r²SCAN+rVV10 predicts that boron-doped wurtzite AlN (16.7% of cation sites) ((0001) thin film under +2% biaxial strain, one quasirandom Al40B8N48 supercell) has a theoretical density of 3.239 g cm⁻³, an effective polar-mode frequency perpendicular to the c-axis of 565 cm-1 and an effective polar phonon frequency along the c axis of 603 cm-1.

r²SCAN+rVV10 gives polar orthorhombic HfO2 (space group Pca2₁) (stress-free, uniform polarization reversal with oxygen crossing the cation planes, through Pbcm) a mean displacement of the anion sublattice relative to the cation sublattice of 0.689 Å and a path-averaged dynamical charge of the anion of -2.04 e.

rev-vdW-DF2 predicts that Si-terminated TiSi(210) (lattice constants b < c < a) with adsorbed CH3N (remark: this method missed its lab check) has a formation energy (gas-phase references: CH4, NH3, H2) of -0.13 eV.

ωB97M-V//ωB97X-D3(BJ) gives gaseous Se(OiPr) (name: isopropoxoselenium) (remark: not checked against measurements) an adiabatic electron affinity E_ea of 1.80 eV.

r²SCAN+rVV10 predicts that one N2 molecule in Si4O5N2 (amorphous) (site of lowest insertion energy in one supercell, nearest atom of the unperturbed glass 3.17 Å from its center, tightest contact N–O 3.05 Å, thermal motion neglected) (remark: a learned potential made the glass) has a maximum guest harmonic frequency in the frozen-host approximation of 2490 cm-1, a 2nd highest harmonic frequency from the guest-only partial Hessian of 120 cm-1, a 3rd highest guest harmonic frequency in the frozen-host approximation of 110 cm-1, a 4th highest harmonic frequency of the guest (host atoms fixed) of 90 cm-1, a 5th highest harmonic frequency of the guest (host atoms fixed) of 80 cm-1 and a 6th highest harmonic frequency of the guest (host atoms fixed) of 50 cm-1.

r²SCAN gives an O atom (bonded to 2 In and 2 Zn; 3.86 Å from the defect) at interstitial H (charge -1; as H on metal; nearest metals In at 1.8 Å, In at 2.8 Å, Zn at 3.1 Å, Ga at 3.1 Å and Zn at 3.3 Å) in amorphous InGaZnO4 cooled from the melt at 270 K/ps (remark: not checked against measurements; a learned potential made the glass; usually not the lowest form at this charge; without the cell's charged background, about 0.2 eV higher per unit of positive charge; with the core hole its sign may differ) a ΔE_B(O 1s, initial state) with respect to the pristine-film O average of -0.12 eV and an initial-state contribution to the O 1s binding energy shift, referenced to the same atom with no defect present of 0.14 eV.

CCSD(T)//ωB97X-D3(BJ) gives the GaFCl + H⁻ channel of DEA to gaseous GaHFCl (remark: not checked against measurements) a 0 K thermochemical limit for the reaction of 2.67 eV.

rev-vdW-DF2 gives Pt_Si in Mo3Si(110) (Si termination, depth 3.2 Å) a vertical position of Pt above the clean surface's outermost atoms of -3.20 Å, a Pt displacement from the ideal lattice site of 0.03 Å, a d_min(Pt–Mo) of 2.69 Å, a q_Bader(Pt) of -1.24 e and a maximum host-atom displacement of 0.07 Å.